formula	space group	system	theory	remark	ΔQ (+3/+2) [amu^½ Å]	largest atom displacement on changing charge state, +3/+2 [angstrom]
monoclinic HfO₂	No. 14	point defect N_O, on the O site with 3 Hf neighbours at a mean 2.08 Å, net spin 0 μB at charge +3 and 1 μB at charge +2, in a metastable form at charge +2	HISS	one charge is never the lowest (negative U)	5.55	0.85
baddeleyite (ZrO₂)	-	point defect Te_O, on the O site with 3 Zr neighbours at a mean 2.09 Å, net spin 1 μB at charge +3 and 0 μB at charge +2, in a metastable form at charge +3	r²SCAN	it has rearranged away from the named sites; one charge is never the lowest (negative U)	2.08	0.16